Calculated properties

Calculations on CuMn$_4$GaSe$_8$ in F$\bar{4}$3m with DFT (r2SCAN) yield a magnetic moment of 1.1 μ_B/atom.

Calculations on CaScNi10 in Pmmm with DFT (r2SCAN) yield a magnetic moment of 0.4 μ_B/atom.

Calculations on iron thiosilicate in Pnma with DFT (r2SCAN) yield a magnetic moment of 0.0 μ_B/atom.

Calculations on CaLaY$_2$Fe in P4/mmm with DFT (r2SCAN) yield a magnetic moment of 0.0 μ_B/atom.